First-principles data

Hf3TiW8 intermetallic (R3m), +1.6% axial strain along [0001] at fixed cross-section by PET-OMat-S (machine-learned potential) => strain energy per atom 4.898 meV per atom, σ (uniaxial, tension positive) 5.317 GPa
tantalum niobium vanadium oxide (Ta2NbVO10) (Pm), +3% axial strain along [100] at fixed cross-section by MACE-MPA-0 (machine-learned potential) => strain energy per atom 5.877 meV per atom, σ (uniaxial, tension positive) 3.928 GPa
AlTaO4 (C2/m), +4.5% uniaxial strain along [010] by DFT-PBE => strain energy per atom 19.28 meV per atom, σ (uniaxial, tension positive) 11.30 GPa
Sc2Se2Te (R3m), (0001) plane strained biaxially by -1.5% by DFT (LDA) => strain energy per atom 3.270 meV per atom, avg. in-plane stress (+ = tension) -1.333 GPa
In2PAs (P-4m2), +4.5% uniaxial strain along [001], other dimensions held by DFT (LDA) => strain energy per atom 14.47 meV per atom, σ (uniaxial, tension positive) 3.885 GPa
tantalum tungsten carbide (Ta2WC3) (C2/m), (001) plane strained biaxially by -0.5% by PET-OMAD-S (machine-learned potential) => strain energy per atom 0.891 meV per atom, avg. in-plane stress (+ = tension) -2.614 GPa
tin silicide (SnSi4) (R3m), (0001) plane strained biaxially by +2.4%, remaining dimensions unchanged by DFT-PBEsol => strain energy per atom 14.10 meV per atom, avg. in-plane stress (+ = tension) 4.033 GPa
gold copper germanide (Au2CuGe3) (P-3m1), (0001) plane strained biaxially by +1.5% by MACE-MPA-0 (machine-learned potential) => strain energy per atom 3.121 meV per atom, avg. in-plane stress (+ = tension) 1.768 GPa
MnGaGe (P4/nmm), -1% biaxial strain in the (100) plane by PET-OMat-S (machine-learned potential) => strain energy per atom 1.477 meV per atom, avg. in-plane stress (+ = tension) -1.618 GPa
CrMoN2 (P-3m1), -2.25% biaxial strain in the (11-20) plane, other dimensions held by MACE-MPA-0 (machine-learned potential) => strain energy per atom 30.77 meV per atom, avg. in-plane stress (+ = tension) -24.89 GPa
iron zinc carbide (Fe3ZnC) (Pm-3m), (001) plane strained biaxially by +1.6%, remaining dimensions unchanged by CHGNet 0.3.0 (machine-learned potential) => strain energy per atom 6.094 meV per atom, avg. in-plane stress (+ = tension) 5.156 GPa
platinum palladium nickel germanide (PtPdNi2Ge4) (Pm), (001) plane strained biaxially by -1% by PET-OMat-S (machine-learned potential) => strain energy per atom 1.640 meV per atom, avg. in-plane stress (+ = tension) -1.726 GPa
Cd4Hg2SSe5 (P3m1), (11-20) plane strained biaxially by +1.6% by PET-OMAD-S (machine-learned potential) => strain energy per atom 3.062 meV per atom, avg. in-plane stress (+ = tension) 1.126 GPa
ilmenite NaBiO3 (R-3), +5.4% shear strain between [11-20] and [1-100] by DFT-PBEsol => strain energy per atom 5.044 meV per atom, shear stress σ_s 2.049 GPa
zirconium tungsten carbide (ZrWC2) (P-6m2), uniaxially strained by +2.4% along [1-100] by SevenNet-0 (machine-learned potential) => strain energy per atom 4.736 meV per atom, σ (uniaxial, tension positive) 5.520 GPa
lead tin iodide (Pb2SnI6) (P-3m1), (0001) plane strained biaxially by -1.5% by rVV10 => strain energy per atom 1.757 meV per atom, avg. in-plane stress (+ = tension) -0.445 GPa
zirconium nitride (P6_3/mmc), uniaxially strained by -3% along [1-100] by SevenNet-l3i5 (machine-learned potential) => strain energy per atom 12.03 meV per atom, σ (uniaxial, tension positive) -10.43 GPa
BaSrAu10 (P6/mmm), -1.6% uniaxial strain along [0001] by DFT-PBEsol (remark: doubtful: the k-mesh, or the interpolation on it, may be too coarse) => strain energy per atom 2.790 meV per atom, σ (uniaxial, tension positive) -1.821 GPa
Ge4S2SeTe (Pm), (001) plane strained biaxially by +2%, remaining dimensions unchanged by DFT (LDA) (remark: doubtful) => strain energy per atom 5.843 meV per atom
SnSiO4 (C222_1), (001) plane strained biaxially by +2%, remaining dimensions unchanged by DFT-PBEsol => strain energy per atom 0.362 meV per atom, avg. in-plane stress (+ = tension) 0.436 GPa
GaAl intermetallic (R-3m), (0001) plane strained biaxially by -3%, remaining dimensions unchanged by PET-OMAD-S (machine-learned potential) => strain energy per atom 14.90 meV per atom, avg. in-plane stress (+ = tension) -5.246 GPa
tin germanide (SnGe) (Cm), (001) plane strained biaxially by +1%, remaining dimensions unchanged by GFN1-xTB (tight binding) => strain energy per atom 3.180 meV per atom, avg. in-plane stress (+ = tension) 2.363 GPa
ZrMoCN (P3m1), -3% uniaxial strain along [0001] by DFT-r2SCAN (remark: doubtful) => strain energy per atom 6.159 meV per atom
Zn4SnGeSi2N8 (P1), uniaxially strained by -1% along [100] by SevenNet-l3i5+D3(BJ) (machine-learned potential) => strain energy per atom 1.021 meV per atom, σ (uniaxial, tension positive) -2.852 GPa
zirconium niobium nitride (ZrNb2N3) (Immm), (001) plane strained biaxially by +2%, remaining dimensions unchanged by PET-MAD-S 1.6 (machine-learned potential) => strain energy per atom 15.19 meV per atom, avg. in-plane stress (+ = tension) 10.31 GPa
cubic strontium titanate, (001) plane strained biaxially by +2%, remaining dimensions unchanged by DFT (LDA) => strain energy per atom 12.59 meV per atom, avg. in-plane stress (+ = tension) 8.730 GPa
lead bismuth tantalum oxide (Pb2BiTaO6) (Amm2), (001) plane strained biaxially by +2.4%, remaining dimensions unchanged by SevenNet-0 (machine-learned potential) => strain energy per atom 9.600 meV per atom, avg. in-plane stress (+ = tension) 3.471 GPa
barium calcium titanium oxide (BaCaTi2O6) (P4/mmm), uniaxially strained by -1% along [001] by rigid-ion Morse (force field) => strain energy per atom 0.645 meV per atom, σ (uniaxial, tension positive) -1.748 GPa
titanium (Fm-3m), (110) plane strained biaxially by +3%, remaining dimensions unchanged by PET-OMat-S (machine-learned potential) => strain energy per atom 17.54 meV per atom, avg. in-plane stress (+ = tension) 6.030 GPa
Si3GeSn2 (Imm2), uniaxially strained by +1% along [010] by GFN1-xTB (tight binding) => strain energy per atom 0.597 meV per atom, σ (uniaxial, tension positive) 0.736 GPa
titanium platinum palladium silicide (TiPt2PdSi4) (Pm), (001) plane strained biaxially by -1.5% by PET-OMat-S (machine-learned potential) => strain energy per atom 4.512 meV per atom, avg. in-plane stress (+ = tension) -3.157 GPa
Sc2Ge2Te5 (P-3m1), (0001) plane strained biaxially by +1.5%, remaining dimensions unchanged by DFT (LDA) => strain energy per atom 4.058 meV per atom, avg. in-plane stress (+ = tension) 1.545 GPa